Task: estimate the PBEsol (partly with r2SCAN force constants) + T-matrix and Boltzmann transport result for ruthenium at the boron position in cubic BN (defect charge +1, concentration 1e20 cm⁻³, carrier-phonon scattering not included) (remark: the same calculation in r2SCAN missed its lab check on dopants that give free carriers; the defect's scattering is probably a little low; from a small supercell, whose images affect the defect strongly).
Answer: κ_lat at 300 K with boundary scattering (L = 20 nm) 59.1 W/(m·K), κ_lat at 300 K with boundary scattering (L = 100 nm) 149 W/(m·K) and κ_lat at 300 K with boundary scattering (L = 1000 nm) 260 W/(m·K)

Q: What does rev-vdW-DF2 give for the reaction Ir(EtCp)(chd)* → Ir(chd)* + (EtCp)* on Ir(111) precovered with 1.2 (EtCp) per nm² (1.61 nm² cell, chd: 1,3-cyclohexadiene) (remark: this method missed its lab check on clean surfaces' barriers; DFT didn't follow the whole path; the saddle is mainly another motion than the bond's breaking)?
A: The activation barrier relative to the adsorbed reactant is 0.70 eV.

Q: What does r2SCAN-D4//PBE0-D3(BJ) give for the gas-phase reaction InH2(NMe2) → InH2 + NMe2 (remark: not checked against measurements)?
A: The bond dissociation enthalpy, ΔH_298 is 243.5 kJ/mol.

Q: What does PBEsol give for the 8-formula-unit SrTiO3 perovskite supercell with 4 Ca substituted for Sr (1 SQS cell, sp. gr. P1, (110) epi film fully strained on SrRuO3) (remark: not checked against measurements; functionals give different space groups; for one orientation of the dopants)?
A: The lowest optical phonon frequency at q = 0 (40-atom cell, no non-analytic correction) is 46 cm-1 and the highest Γ-point optical phonon frequency (40-atom cell, without LO-TO splitting) is 802 cm-1.

Task: estimate the r2SCAN+rVV10 result for one NO molecule in borophosphosilicate glass (Si28B6P4O75, B:P:Si = 3:2:14) (at one cell's bottleneck, in a ring of 7 Si, 1 B, 3 P and 11 O atoms, centred 2.27 Å from the nearest atom of the undisturbed glass, closest contact O to O 2.57 Å, at the transition state) (remark: the glass is a bond-switching model; the search can miss sites where the gas takes an electron or reacts).
Answer: highest harmonic frequency of the guest (host atoms fixed) 1970 cm-1, 2nd highest harmonic vibrational wavenumber of the guest in the rigid glass 260 cm-1, 3rd largest harmonic wavenumber of the guest species with the host immobilized 190 cm-1, guest harm. vib. freq. (4th highest, glass fixed) 150 cm-1 and guest harm. vib. freq. (5th highest, glass fixed) 120 cm-1

Task: estimate the HSE06 result for a defect pair of a substitutional platinum dopant and interstitial carbon in diamond cubic Si (charge +1, spin 1/2, about Cs symmetry, nucleus: Si with 1 C at 1.84 Å, 3 Si at 2.33 to 2.44 Å and 1 Pt at 2.68 Å, 1.84 Å from the atom with the most spin).
Answer: site spin magnetisation (Voronoi-cell integration) 0.008 electrons, site-projected net spin of s character (PAW sphere) -0.003 electrons, p-orbital spin population in the atom's PAW sphere -0.009 electrons and atomic d spin population ρ_d (PAW sphere) 0.011 electrons

Q: What does r2SCAN-D4//ωB97X-D3(BJ) give for SiH2I2 + AlCl3 → SiHClI2 + AlHCl2 (gas-phase ligand exchange) (remark: not checked against measurements)?
A: The enthalpy of reaction at 298 K is 59.7 kJ/mol.

Task: estimate the HSE06 result for chromium at the aluminum position in corundum (Al2O3) (total spin moment of 3 μB in the 0 charge state and 4 μB in the -1 charge state) (remark: such barriers missed their lab check, and real ones can be far lower).
Answer: non-radiative electron-capture barrier by Marcus theory, starting from charge state 0 0.04 eV

Q: What does HSE06 give for P on N's site in wurtzite InN [P63mc] (remark: a further charge may be stable; this method missed its lab check)?
A: The only stable charge state q is 0.00 e.

Q: What does CCSD(T)//ωB97X-D3(BJ) give for gaseous SF4Br (name: bromotetrafluorosulfur) (remark: not checked against measurements)?
A: The vertical detachment energy of the anion is 4.41 eV.

Q: What does r2SCAN give for the bcc-Mo(110)/O/fcc-Cu(111) heterostructure with oxygen at an areal density of 7.8 atoms/nm² (bottom-up sequence, lattice matching 11:14 (surface cells), largest strain 1.7%, in-plane rotation of close-packed rows 4° per successive crystal) (remark: this method missed its lab check; an idealized interface)?
A: The minimum work of separation is 1.84 J/m2.

Q: What does r2SCAN+rVV10 give for w-AlN:B with B at 4.17% of cation sites ((0001) film, +2% biaxial strain, Al46B2N48 SQS cell, homogeneous polarization switching via the h-BN-like structure) (remark: not checked against measurements)?
A: The polarisation switching barrier is 293.9 meV per formula unit and the E_reversed − E_initial (dopants fixed in place) is 0.0 meV per formula unit.

Q: What does HSE06 (relaxed in HSE06) give for N occupying the oxygen site in amorphous 1:2:1 In-Ga-Zn oxide (O site, originally CN = 3 with r(O–Ga) = 1.84, 1.87 Å and r(O–Zn) = 2.33 Å) (remark: a learned potential made the glass; not checked against measurements, and a related check on crystals missed; one site in one model)?
A: The effective correlation energy U is 0.46 eV.

Q: What does LC-ωPBE-D3(BJ)/SMD//B3LYP-D4 give for the solution-phase Si-Si bond oxidation of Si(SiH3)2(OH)-SiH3 (Si cluster model, oxidizer: HOCl, solvent: water) (etchant conc. 1 M, single-step oxidation, 3 added explicit H₂O) (remark: this method missed its lab check)?
A: The Gibbs free energy barrier at 25 °C (largest rise from the reactants or any preceding minimum) is 83.5 kJ/mol and the log10 of the Eyring rate constant per bond (s⁻¹) at 25 °C and 1 M etchant is -1.8.

Task: estimate the harmonic transition-state theory on RPBE//rev-vdW-DF2 result for the reaction Mo((CH3)3CNH)((CH3)3CN)(NH2)* → Mo((CH3)3CN)(NH2)* + (CH3)3CNH* on Mo/N-terminated β-Mo2N(001) (remark: the program warned about an electronic state).
Answer: base-10 logarithm of the forward reaction rate constant in s⁻¹ at 200 °C 8.4, base-10 logarithm of the forward reaction rate constant in s⁻¹ at 300 °C 9.3, base-10 logarithm of the forward reaction rate constant in s⁻¹ at 400 °C 10.0 and log10 of the reverse rate coefficient in s⁻¹ per surface site at 300 °C, for unit coverages of the reacting species 7.7

Task: estimate the ωB97M-V/SMD//B3LYP-D4 result for the aqueous cleavage of the Si-N bond of Si(NH2)2(OH)-NHSiH3 (a cluster model of silicon nitride) by H2F3⁻ (3 further explicit waters, etchant at 1 mol/L, associative path) (remark: this method missed its lab check).
Answer: Gibbs free energy of the third intermediate (adduct) relative to the separated reactants at 25 °C -80.7 kJ/mol, ΔG(separated reactants → adduct Int4) at 25 °C -36.7 kJ/mol, free energy of the fifth transition state (hydrogen transfer) with respect to the isolated reactants at 25 °C -35.2 kJ/mol, Gibbs free energy of the fifth intermediate (adduct) relative to the separated reactants at 25 °C -44.5 kJ/mol, Gibbs free energy of TS6 (Si-N bond cleavage) relative to the separated reactants at 25 °C -38.5 kJ/mol and Gibbs free energy change from the separated reactants to the product complex at 25 °C -75.3 kJ/mol

Task: estimate the LDA result for monoclinic (P21/c) HfO2 with Al on 6.25% of the cation sites and compensating vacancies on 1.56% of the O sites (clamped to the polar phase's (111) plane at -1% biaxial strain, in its own lowest orientation, one quasi-random Hf30Al2O63 cell) (remark: not checked against measurements; the monoclinic phase is strongly distorted).
Answer: relative energy with respect to the ferroelectric Pca2_1 film 10.6 meV per formula unit

Task: estimate the transition-state theory on r2SCAN+rVV10 result for the reaction [C2H3O2]* + Ru(C6H6)(chd) → [C2H3O2]Ru(C6H6)* + chd (Ru(C6H6)(chd) = (benzene)(1,3-cyclohexadiene)ruthenium) at a full inhibitor layer of acetic acid (bound by AcOH → C2H3O2* + ½ H2; 5.6 per nm²) on bare TiN(100) slab (1.78 nm² supercell, gas pressure 10 Pa) (remark: not checked against measurements; a spectator ligand has slipped on or left its metal; with estimated vibrations).
Answer: E_A (Arrhenius) for volatile product desorption at 250 °C 0.51 eV, log10(ν_des / s⁻¹) of the gaseous product at 250 °C 15.8 and log10(k_des/s⁻¹) of the gaseous product at 250 °C 10.9

Q: What does harmonic transition-state theory on optB88-vdW//rev-vdW-DF2 give for the reaction Ru(CH3C(O)CHC(CH2)O)(acac)2* → Ru(acac)2* + CH3C(O)CHC(CH2)O* on Ru(0001) (acac: acetylacetonate) (remark: the same calculation in rev-vdW-DF2 missed its lab check on barriers; close to its periodic image, so may depend on the cell's size; the barrier may be too low, as DFT didn't follow the whole path)?
A: The base-10 logarithm of the forward reaction rate constant in s⁻¹ at 200 °C is 7.3, the base-10 logarithm of the forward reaction rate constant in s⁻¹ at 300 °C is 8.3, the base-10 logarithm of the forward reaction rate constant in s⁻¹ at 400 °C is 9.1 and the log10 of the reverse rate coefficient in s⁻¹ per surface site at 300 °C, for unit coverages of the reacting species is 5.5.

Task: estimate the rev-vdW-DF2//r2SCAN+rVV10 result for the reaction SiH2(NEt2)2 → SiH(NEt2)2* + H* (SiH2(NEt2)2 = bis(diethylamino)silane) at a full inhibitor layer of (dimethylamino)trimethylsilane (bound by SiMe3(NMe2) → SiC5H14N* + ½ H2; 2.0 per nm²), less one molecule per cell, on bare Mo(110) (1.54 nm² cell) (remark: not checked against measurements).
Answer: transition-state energy referenced to the reactants at infinite separation -2.94 eV, E_TS − E_IS, with the adsorbed state as initial state (IS) 0.11 eV and reaction energy with the products still adsorbed, referenced to the separated reactants -3.28 eV

Q: What does r2SCAN-D4//ωB97X-D3(BJ) give for the gas-phase DEA reaction IrH2F + e⁻ → IrHF + H⁻ (remark: not checked against measurements; a ground state's spin is unsure)?
A: The thermochemical threshold at 0 K is 2.55 eV.

Task: estimate the HSE06 result for silicon at the yttrium position in yttrium aluminum nitride (YAl3N4) [Cm, no. 8] (ordered alloy).
Answer: minimum Si–N interatomic distance in charge state +1 1.75 Å and silicon displacement from the lattice site in the +1 charge state 0.04 Å

Task: estimate the PBEsol result for a superlattice built from repeated rutile TiO2/SiO2 (101) bilayers (cation planes per layer: 1/1, stress: 0, space group: P21, axes: ideal rutile) (remark: the same calculation in PBEsol on the r2SCAN+rVV10 structure missed its lab check).
Answer: optical relative permittivity parallel to a 5.50, bb component of the electronic dielectric tensor 5.47 and c-axis electronic dielectric constant 6.27

Q: What does PBE0-D3(BJ)//ωB97X-D3(BJ) give for the gas-phase ion-pair formation e⁻ + Nb(O)Me2 → NbMe2⁺ + O⁻ + e⁻ (remark: not checked against measurements)?
A: The thermochemical threshold at 0 K is 12.83 eV.